Computed values

- cubic Fe₂Cu₃CaSb₂O₁₂ (space group Pn3̄, cubic), temperature: 600 K: r2SCAN+U frequency below which heat is carried (50%) 75 cm-1, frequency below which heat is carried (90%) 176 cm-1
- rhombohedral Co₃MgBiO₈ (space group R3̄m, rhombohedral), temperature: 600 K: r2SCAN+U frequency below which heat is carried (50%) 86 cm-1, frequency below which heat is carried (90%) 260 cm-1
- monoclinic AuGeAs (space group C2, monoclinic), temperature: 600 K: r2SCAN meta-GGA frequency below which heat is carried (50%) 41 cm-1, frequency below which heat is carried (90%) 82 cm-1
- rhombohedral bismuth scandium oxide (BiScO₃) (space group R3̄, rhombohedral), temperature: 300 K: r2SCAN meta-GGA frequency below which heat is carried (50%) 45 cm-1, frequency below which heat is carried (90%) 297 cm-1
- orthorhombic monolithium phosphate (LiH₂PO₄) (space group Pna2₁, orthorhombic), temperature: 300 K: r2SCAN meta-GGA frequency below which heat is carried (50%) 45 cm-1, frequency below which heat is carried (90%) 173 cm-1
- double perovskite TaNdSr₂O₆, temperature: 300 K: r2SCAN meta-GGA frequency below which heat is carried (50%) 59 cm-1, frequency below which heat is carried (90%) 209 cm-1
- Zn3WN4 (space group Pmn21), at 600 K: r2SCAN meta-GGA frequency below which heat is carried (50%) 63 cm-1, frequency below which heat is carried (90%) 151 cm-1
- GeSi7 (space group P-43m), at 300 K: r2SCAN meta-GGA frequency below which heat is carried (50%) 80 cm-1, frequency below which heat is carried (90%) 201 cm-1
- monoclinic CrPSe₂S₂ (space group C2/m, monoclinic), temperature: 300 K: r2SCAN+rVV10 frequency below which heat is carried (50%) 42 cm-1, frequency below which heat is carried (90%) 82 cm-1
- CaFe2O4-type Ho₂BaO₄, temperature: 300 K: r2SCAN meta-GGA frequency below which heat is carried (50%) 58 cm-1, frequency below which heat is carried (90%) 134 cm-1
- half-Heusler PtTbSb, temperature: 300 K: r2SCAN meta-GGA frequency below which heat is carried (50%) 52 cm-1, frequency below which heat is carried (90%) 141 cm-1
- tetragonal BeCu₂SiS₄ (space group I4̄2m, tetragonal), temperature: 300 K: r2SCAN meta-GGA frequency below which heat is carried (50%) 49 cm-1, frequency below which heat is carried (90%) 160 cm-1
- rhombohedral SmCsS₂ (space group R3̄m, rhombohedral), temperature: 300 K: r2SCAN+rVV10 frequency below which heat is carried (50%) 49 cm-1, frequency below which heat is carried (90%) 109 cm-1
- BaMoSbO6 (space group P312), at 300 K: r2SCAN+U frequency below which heat is carried (50%) 54 cm-1, frequency below which heat is carried (90%) 226 cm-1
- La3CoInS7 (space group P63), at 300 K: r2SCAN meta-GGA frequency below which heat is carried (50%) 31 cm-1, frequency below which heat is carried (90%) 71 cm-1
- rhombohedral VCr₃GaTe₈ (space group R3m, rhombohedral), temperature: 300 K: r2SCAN+rVV10 frequency below which heat is carried (50%) 32 cm-1, frequency below which heat is carried (90%) 73 cm-1